Simulation summary

Bi₂BaCl₈ (space group C2/m) / PET-OMat-S (machine-learned potential) / highest zone-centre vibration of the computed cell: 236.5 cm⁻¹
Cu₂LiNaO₂ (space group Immm) / MACE-MPA-0 (machine-learned potential) / highest zone-centre vibration of the computed cell: 584.7 cm⁻¹
Mg₂TlCsCl₆ (space group P6̄m2) / PET-OMAD-S (machine-learned potential) / highest zone-centre vibration of the computed cell: 383.7 cm⁻¹
GaAlLa₂O₆ (space group R3̄) / MACE-MPA-0+D3(BJ) (machine-learned potential) / highest zone-centre vibration of the computed cell: 712.8 cm⁻¹